- Ga4BaSb2O12 (I4/m, tetragonal): DFT (r2SCAN) lattice vibrational free energy at 50 K 71 meV per atom, lattice vibrational free energy at 100 K 69 meV per atom, lattice vibrational free energy at 200 K 61 meV per atom, lattice vibrational free energy at 298 K 46 meV per atom, lattice vibrational free energy at 600 K -36 meV per atom, lattice vibrational free energy at 1000 K -199 meV per atom
- SnCr2MnO6 (R3, rhombohedral): r2SCAN+U lattice vibrational free energy at 50 K 71 meV per atom, lattice vibrational free energy at 100 K 70 meV per atom, lattice vibrational free energy at 200 K 63 meV per atom, lattice vibrational free energy at 298 K 50 meV per atom, lattice vibrational free energy at 600 K -27 meV per atom, lattice vibrational free energy at 1000 K -183 meV per atom
- Sr2CoSe3O9 (P-1, triclinic): r2SCAN+U lattice vibrational free energy at 50 K 61 meV per atom, lattice vibrational free energy at 100 K 58 meV per atom, lattice vibrational free energy at 200 K 45 meV per atom, lattice vibrational free energy at 298 K 24 meV per atom, lattice vibrational free energy at 600 K -77 meV per atom, lattice vibrational free energy at 1000 K -267 meV per atom
- V2SrO6 (C2/c, monoclinic): DFT (r2SCAN) lattice vibrational free energy at 50 K 71 meV per atom, lattice vibrational free energy at 100 K 68 meV per atom, lattice vibrational free energy at 200 K 56 meV per atom, lattice vibrational free energy at 298 K 35 meV per atom, lattice vibrational free energy at 600 K -61 meV per atom, lattice vibrational free energy at 1000 K -243 meV per atom
- BiSrBa2O6 (P2_1/c, monoclinic): DFT (r2SCAN) lattice vibrational free energy at 50 K 42 meV per atom, lattice vibrational free energy at 100 K 38 meV per atom, lattice vibrational free energy at 200 K 21 meV per atom, lattice vibrational free energy at 298 K -6 meV per atom, lattice vibrational free energy at 600 K -130 meV per atom, lattice vibrational free energy at 1000 K -352 meV per atom
- ZrMnTe3 (P2_1/m, monoclinic): r2SCAN+rVV10 lattice vibrational free energy at 50 K 22 meV per atom, lattice vibrational free energy at 100 K 16 meV per atom, lattice vibrational free energy at 200 K -9 meV per atom, lattice vibrational free energy at 298 K -46 meV per atom, lattice vibrational free energy at 600 K -203 meV per atom, lattice vibrational free energy at 1000 K -471 meV per atom
- YAsSe (Pnma, orthorhombic): DFT (r2SCAN) lattice vibrational free energy at 50 K 27 meV per atom, lattice vibrational free energy at 100 K 23 meV per atom, lattice vibrational free energy at 200 K 3 meV per atom, lattice vibrational free energy at 298 K -29 meV per atom, lattice vibrational free energy at 600 K -169 meV per atom, lattice vibrational free energy at 1000 K -414 meV per atom
- RbCdPO4 (P21/m): DFT (r2SCAN) lattice vibrational free energy at 50 K 71 meV per atom, lattice vibrational free energy at 100 K 68 meV per atom, lattice vibrational free energy at 200 K 54 meV per atom, lattice vibrational free energy at 298 K 32 meV per atom, lattice vibrational free energy at 600 K -70 meV per atom, lattice vibrational free energy at 1000 K -259 meV per atom